We ran r2SCAN meta-GGA on HP3-silicon disulfide and found that its bulk modulus is 30 GPa.